First-principles data

When a C atom (in C5H5FeO3; bonded to H, O and 2 C; one of 2 alike) of the adsorbed product of the step O-Fe(C5H5)* + O3 → O-Fe(C5H5O3)* (earlier: FeCp2 binds at O-H and loses Cp as CpH) on α-cristobalite SiO2(101) with 4.9 Q³ silanols/nm² (adsorbate coverage of 0.61 per nm²) is calculated with r²SCAN ΔSCF on r²SCAN+rVV10 geometries (remark: not checked against measurements; the product may have lower forms), the initial-state part of the C 1s shift (relative to C bonded to H, 2 C and Fe in gaseous FeCp2) is 2.16 eV. When a C atom (in C5H3F6O2; bonded to 3 F and C; one of 2 alike) of reacted hexafluoroacetylacetone (enol) (turned into C5H3F6O2 (with H from the slab, on Si)) on Si(111), with one H on each top Si atom (coverage 0.87 per nm²) is calculated with r²SCAN ΔSCF on r²SCAN+rVV10 geometries (remark: not checked against measurements; other products may be lower), the initial-state part of the C 1s shift (relative to C bonded to 3 F and C in gaseous Hhfac, a mean over 2 such atoms) is -0.84 eV. When a C atom (in C2H5Ga; bonded to 2 H, C and Ga) of reacted GaEt3 (split into C2H5Ga (on Ta), C2H5 (on Ta), C2H4 (on Ta) and H (on Ta)) on clean (110) surface of tantalum (adsorbate coverage of 0.81 per nm²) is calculated with r²SCAN ΔSCF on r²SCAN+rVV10 geometries (remark: not checked against measurements; other products may be lower), the initial-state part of the C 1s shift (relative to C bonded to 2 H, C and Ga in gaseous GaEt3, after adding the adsorbate-free surface's work function) is 1.26 eV. We ran r²SCAN ΔSCF on r²SCAN+rVV10 geometries on a C atom (in C5H7O2; bonded to O and 2 C; one of 2 alike) of reacted acetylacetone (enol) (split into C5H7O2 (on Y) and H (on O)) on clean Y2O3(111) (bixbyite, space group Ia-3) (adsorbate coverage of 0.52 per nm²) (remark: not checked against measurements; other products may be lower) and found that its initial-state part of the C 1s shift (relative to C bonded to O and 2 C in gaseous Hacac, C-O 1.25 Å, C-C 1.43 to 1.50 Å) is 0.55 eV. When a C atom (bonded to N and 3 C; one of 2 alike) of intact adsorbed W(NtBu)2(NMe2)2 on clean (111) surface of iridium (adsorbate coverage of 0.63 per nm²) is calculated with r²SCAN ΔSCF on r²SCAN+rVV10 geometries (remark: not checked against measurements), the initial-state part of the C 1s shift (relative to C bonded to N and 3 C in gaseous W(NtBu)2(NMe2)2, after adding the adsorbate-free surface's work function) is 1.99 eV. We ran r²SCAN ΔSCF on r²SCAN+rVV10 geometries on a C atom (bonded to 2 F and C) of intact adsorbed hexafluorobutadiene on pristine (0001) facet of β-phase Si3N4 (adsorbate coverage of 0.67 per nm²) (remark: not checked against measurements; the surface is metastable, as it has a lower form; at best metastable, as a reacted form is lower) and found that its initial-state part of the C 1s shift (relative to C bonded to 2 F and C in gaseous C4F6) is 1.50 eV. When a C atom (in C6H5CoO; bonded to H, 2 C and Co; one of 5 alike) of the adsorbed product of the step CoCp(CO)2 → Co(C5H5)(CO)* + CO* on clean (110) surface of tungsten (adsorbate coverage of 0.88 per nm²) is calculated with r²SCAN ΔSCF on r²SCAN+rVV10 geometries (remark: not checked against measurements; the product may have lower forms), the initial-state part of the C 1s shift (relative to C bonded to H, 2 C and Co in gaseous CoCp(CO)2, after adding the adsorbate-free surface's work function) is 0.74 eV.